amorphous phase of In-Ga-Zn-O with 2:1:2 cation stoichiometry, Zn atom (bonded to 4 O; 3.79 Å from the defect) at an O vacancy holding one H (charge -1; as H on metal; the missing O was bonded to 1 In, 1 Ga and 1 Zn; nearest metals Ga at 1.9 Å, Zn at 1.9 Å, In at 2.2 Å, In at 3.5 Å and Ga at 3.5 Å) by r²SCAN (remark: such values missed their lab check; a learned potential made the glass; it may ionize in a larger cell; metals trap two of the electrons, and in HSE06 such forms are almost never as stable as charge +1; the sign means little, as η is near 1) => ⁶⁷Zn C_Q 14.1 MHz, EFG tensor asymmetry 0.94
amorphous phase of In-Ga-Zn-O with 2:1:1 cation stoichiometry, Zn atom (neighbours O at 1.94, 2.02 and 2.02 Å; nearest metal Zn at 2.88 Å; 1.87 Å from the defect) with the most spin in its sphere at an O vacancy (charge +1; the missing O was bonded to 2 In and 2 Zn; nearest metals Zn at 1.9 Å, Zn at 2.0 Å, In at 2.4 Å, In at 2.5 Å and Ga at 3.3 Å) by r²SCAN (remark: a learned potential made the glass; it may ionize in a larger cell; this form is never the stable one in HSE06) => s contribution to the local spin moment in the PAW sphere 0.076 electrons, p-projected spin density integrated over the atomic PAW sphere 0.042 electrons, local d spin magnetization in the PAW sphere -0.002 electrons
HfSiO4 [I41/amd], C on Si's site by r²SCAN (remark: this charge state isn't settled) => distance between C and its nearest neighbor O in the +2 charge state 1.26 angstrom, displacement of C from the lattice site in charge state +2 0.53 angstrom, distance between C and its nearest neighbor O in the +1 charge state 1.29 angstrom, displacement of C from the lattice site in charge state +1 0.57 angstrom
reaction Mo(EtCp)2* + O* → Mo(cyclo[C(CH2CH2)CHCHCHCH])(EtCp)* + OH* on Mo(110) by rev-vdW-DF2 (remark: this method missed its lab check) => activation barrier from reactants adsorbed at infinite separation 1.53 eV
CH2C on O-precovered Ir(111) (7.8 O/nm²), A = 1.03 nm² by RPBE//rev-vdW-DF2 (remark: the same calculation in rev-vdW-DF2 missed its lab check on clean surfaces) => energy of formation from CH4(g) and H2(g) 3.23 eV, change in adsorption energy relative to the clean surface (positive = weaker binding) 1.14 eV
zinc-blende InP [F-43m], vacancy–Ge defect pair (V_In–Ge_In), at the energy minimum of the migration path by DD-r2SCAN (remark: the same calculation in r2SCAN missed its lab check) => lowest eigenvalue of the elastic dipole tensor in charge state -2, with the Fermi level at the VBM (positive for lattice expansion) -15.1 eV, intermediate principal component of the defect elastic dipole in charge state -2, Fermi energy at the valence-band maximum, positive for a defect that expands the host -14.5 eV, highest principal component of the elastic dipole tensor, P_max (charge state -2, Fermi level at the valence band maximum, positive for expansion of the host) -12.5 eV
hexagonal Ru [P6_3/mmc], Cl–vacancy complex, relative to the vacancy-free host, Cl adjacent to 9 Ru, HCl as Cl source and H2 as by-product by RPBE on rescaled r2SCAN geometries (remark: not checked against measurements) => E_sol (no ZPE) 4.75 eV, dissolution energy with r2SCAN zero-point correction 4.74 eV
the reaction C2H4* → 2 CH2* on Si-terminated hexagonal MoSi2(10-11) by optB88-vdW//rev-vdW-DF2 (remark: the same calculation in rev-vdW-DF2 missed its lab check; a much lower path may exist) => E_TS − E_IS, with the adsorbed reactant as initial state 1.53 eV, TS energy vs. gas-phase reactant 0.14 eV